Calculated properties

The (11-20) surface of Al3NPAs (space group P3m1) (3.7 Å film) was studied in DFT-r2SCAN, where its ionization potential (IP) equals 5.75 eV. Within DFT (LDA), the Cd1 Sb2 Sn1 (11-20) surface (space group R3m) (9.4 Å thick layer) is found to have an ionization potential (IP) of 4.64 eV. A 2D sheet of Hf2 S1 Se2 Te1 was studied in optB88-vdW, where its ionization potential (IP) equals 5.24 eV. The (010) surface of GaBAl2As2Sb2 (space group Cm) (4.0 Å film) was studied in DFT-PBEsol, where its ionization potential (IP) equals 5.31 eV. Within HSE06@PBE, a sheet of MoSeTe (space group P-3m1) (3 layers) (remark: doubtful) is found to have an ionization potential (IP) of 4.98 eV. Within HSE06@PBE, the Ge1 O8 Si1 Sn2 (010) surface (space group Cmm2) (9.6 Å thick layer) is found to have an ionization potential (IP) of 8.50 eV. The (11-20) surface of IGZO (InGaZnO4) (space group R3m) (8.4 Å thick layer) was studied in DFT-PBE, where its ionization potential (IP) equals 6.09 eV. The (100) surface of InAl2SbAs2 (space group Imm2) (6.3 Å film) was studied in DFT (LDA), where its ionization potential (IP) equals 5.04 eV.